Simulation summary

* monoclinic iron cobalt germanide Fe₅CoGe₆ (P2/m), tin-for-germanium substitution (next to 2 Co and 4 Fe), site fraction 1/12: PBEsol substitution energy 0.62 eV
* tetragonal Mg-Ir-Zn compound Mg₄IrZn (I4/mcm), cobalt-for-iridium substitution, site fraction 1/8: r2SCAN substitution energy 1.99 eV
* orthorhombic FeCu₂GeSe₄ (Fmm2), gallium-for-germanium substitution, site fraction 1/4: SevenNet-l3i5 (machine-learned potential) substitution energy -0.90 eV
* Ca2MgPd3Sb4 (P-4m2), Cd substituting for Ca, 1 in 8: PET-OMat-S (machine-learned potential) substitution energy 2.64 eV
* fergusonite yttrium niobate, barium-for-niobium substitution, site fraction 1/4: r2SCAN (remark: doubtful: it includes the strain energy of another functional's geometry) substitution energy 8.56 eV
* tetragonal ordered Ba₀.₅Ca₀.₅FeO₃ (P4/mmm), cadmium-for-calcium substitution, site fraction 1/4: PBEsol substitution energy 5.04 eV
* monoclinic WSi₇C₈ (Pm), boron-for-carbon substitution (site 2 of 8), site fraction 1/16: rVV10 (remark: doubtful: it includes the strain energy of another functional's geometry) substitution energy 1.01 eV
* tetragonal lanthanum rhodium phosphide LaRhP (I4₁md), barium-for-lanthanum substitution, site fraction 1/10: HSE06 substitution energy 1.85 eV
* cubic Ir-Pt-Cu-Al compound IrPtCuAl (F-43m), gold-for-platinum substitution, site fraction 1/8: HSE06 (remark: doubtful: it includes the strain energy of another functional's geometry) substitution energy 1.11 eV
* tetragonal ordered YTe₀.₅Se₀.₅ (P4mm), iodine-for-tellurium substitution, site fraction 1/8: r²SCAN-L (remark: doubtful: it includes the strain energy of another functional's geometry) substitution energy 1.13 eV
* monoclinic W₃TaS₅Se₃ (Pm), molybdenum-for-tungsten substitution (next to 2 S and 4 Se), site fraction 1/6: HSE06+D3(BJ) (remark: doubtful: the cells may differ in a second way, such as a distortion that only some of them made, so their differences needn't come from the stated change) substitution energy -0.37 eV
* orthorhombic ordered Zr₀.₆₂₅Ti₀.₃₇₅N (Cmm2), hafnium-for-zirconium substitution (site 1 of 4), site fraction 1/10: PET-MAD-S 1.6 (machine-learned potential) substitution energy -0.09 eV
* monoclinic Pt-Ni-Cu compound Pt₅Ni₃Cu₈ (C2/m), gold-for-platinum substitution (site 1 of 3), site fraction 1/15: r²SCAN+SOC (remark: doubtful: it includes the strain energy of another functional's geometry) substitution energy 0.47 eV
* orthorhombic NbCu₃S₂Te₂ (Cmm2), chlorine-for-tellurium substitution, site fraction 1/8: HSE06 (remark: doubtful: it includes the strain energy of another functional's geometry) substitution energy 0.32 eV
* tetragonal Zr-Ni-Sn compound Zr₄NiSn (P4/mcc), antimony-for-tin substitution, site fraction 1/4: r2SCAN substitution energy -0.60 eV
* trigonal strontium tantalum aluminum oxide Sr₃TaAl₂O₉ (P-3m1), germanium-for-aluminum substitution, site fraction 1/6: TM (remark: doubtful: it includes the strain energy of another functional's geometry) substitution energy 1.81 eV